Crystal, Space group, Theory, Energy of formation [eV/atom]
AgSrAs, No. 194, DFT (r2SCAN), -0.92
AgLi2Sb, No. 216, DFT (r2SCAN), -0.50
Ni5Zn7, Pmmm, DFT (r2SCAN), -0.20
Lu(SeO3)F, P21/m, hybrid DFT (HSE06), -2.44